We ran r2SCAN on the neutral V_Lu defect in LuMgAlSiO₆ (Pc) (μ_Lu at the Lu-rich limit) and found that its formation energy is 13.6 eV. When the neutral V_O defect in tungsten molybdenum oxide WMoO₆ (P3) (μ_O at the O-rich limit) is calculated with r2SCAN, the formation energy is 3.1 eV. We ran HSE06 on the neutral V_O defect in Zn₃(BO₃)₂ (zinc orthoborate) (P1̄) (μ_O at the O-rich limit) and found that its formation energy is 5.1 eV. We ran r2SCAN on a neutral Ru vacancy in Ta3Ru8Sn5 (Cmmm) (Ru-rich) and found that its formation energy is 0.6 eV. We ran r2SCAN on a neutral Zn vacancy in V2ZnN (P63/mmc) (Zn-rich) and found that its formation energy is 2.4 eV. When the neutral V_O defect in ferroelectric barium aluminate (μ_O at the O-rich limit) is calculated with r2SCAN, the formation energy is 6.4 eV. We ran HSE06 on the neutral V_O defect in ilmenite-type zinc metatitanate (R3̄) (μ_O at the O-rich limit) and found that its formation energy is 5.2 eV. When the neutral V_O defect in potassium iridium oxide K₄IrO₅ (I4) (μ_O at the O-rich limit) is calculated with r2SCAN, the formation energy is 1.2 eV. We ran r2SCAN on a neutral O vacancy in IrO3 (R-3c) (O-rich) and found that its formation energy is 1.9 eV. When a neutral N vacancy in Al32SbN31 (P-43m) (N-rich) is calculated with r2SCAN, the formation energy is 5.0 eV. We ran r2SCAN on the neutral V_O defect in cubic barium zirconate (μ_O at the O-rich limit) and found that its formation energy is 7.0 eV. When a neutral Al vacancy in Hf2W2AlC3 (P63/mmc) (Al-rich) is calculated with r2SCAN, the formation energy is 2.0 eV.